RbV4O10 (Cmcm) / r2SCAN meta-GGA (remark: the magnetic order is undecided) / magnetic moment 0.00 μB/atom
Hf19C12Te5 (P2/m, monoclinic) / r2SCAN meta-GGA / magnetic moment 0.00 μB/atom
HfTe (P-6m2) / r2SCAN meta-GGA / magnetic moment 0.00 μB/atom
Sc3RuC4 (Immm) / DFT (PBEsol) / magnetic moment 0.00 μB/atom
ZnMo2O4 (P2) / r2SCAN+U / magnetic moment 0.00 μB/atom
MgMo6S8 (P1) / r2SCAN meta-GGA (remark: the magnetic order is undecided) / magnetic moment 0.00 μB/atom
Co2TlAs2 (I4/mmm, tetragonal) / r2SCAN meta-GGA / magnetic moment 0.00 μB/atom
MgMo2O4 (Fd-3m, cubic) / r2SCAN+U / magnetic moment 0.00 μB/atom
Cs2Sr3Ti4O11(OH)2 (Fmm2, orthorhombic) / r2SCAN+rVV10 / magnetic moment 0.00 μB/atom
BaLuCuS3 (Cmcm, orthorhombic) / r2SCAN meta-GGA / magnetic moment 0.00 μB/atom
CdAsSe2Br (C2/m, monoclinic) / r2SCAN+rVV10 / magnetic moment 0.00 μB/atom
Ca2HgSn3As2Se2 (P-3m1) / r2SCAN+rVV10 / magnetic moment 0.00 μB/atom
rock-salt LaP (Fm-3m) / r2SCAN meta-GGA / magnetic moment 0.00 μB/atom
Sc3Mo8N16 (P2/m, monoclinic) / r2SCAN meta-GGA / magnetic moment 0.00 μB/atom
LiLa4Tl3 (Im-3m, cubic) / r2SCAN meta-GGA / magnetic moment 0.22 μB/atom
BiCu23GaAs7S32 (Cm, monoclinic) / r2SCANh / magnetic moment 0.00 μB/atom
AgZnSeBr (Pca2_1, orthorhombic) / r2SCAN+rVV10 / magnetic moment 0.00 μB/atom
Pt8Zn (P-3m1, trigonal) / r2SCAN meta-GGA / magnetic moment 0.00 μB/atom
CaTb3Y12N16 (P4/mmm, tetragonal) / r2SCAN meta-GGA (remark: 4f moments left out) / magnetic moment 0.00 μB/atom
La3BiO6 (R-3, rhombohedral) / r2SCAN+rVV10 / magnetic moment 0.00 μB/atom
Ta8MoN9 (R3m, rhombohedral) / r2SCAN meta-GGA / magnetic moment 0.00 μB/atom
CaHf7S12 (Cmcm, orthorhombic) / r2SCAN meta-GGA / magnetic moment 0.00 μB/atom
Gd12Ga4O23 (Pm, monoclinic) / r2SCAN meta-GGA (remark: the magnetic order is undecided) / magnetic moment 0.00 μB/atom
InPO4 (Pnma, orthorhombic) / HSE06 hybrid DFT / magnetic moment 0.00 μB/atom
Gd2Zr2O7 (Cc) / r2SCAN meta-GGA / magnetic moment 0.00 μB/atom
K3Nb6O16 (C2/m, monoclinic) / r2SCAN meta-GGA / magnetic moment 0.00 μB/atom
TaNbS (P4/nmm, tetragonal) / vdW-DF3-opt2 / magnetic moment 0.00 μB/atom
Zn3ScN3 (P63/mmc) / r2SCAN meta-GGA / magnetic moment 0.00 μB/atom
Mg13Mn17O48 (P-1, triclinic) / r2SCAN+U / magnetic moment 0.63 μB/atom
SrGeTe2 (P4/mmm, tetragonal) / r2SCAN+rVV10 / magnetic moment 0.00 μB/atom
VAlSi30C32 (P-43m) / r2SCAN+rVV10 / magnetic moment 0.00 μB/atom
Mg2Nb2O7 (C2/m, monoclinic) / HSE06 hybrid DFT / magnetic moment 0.00 μB/atom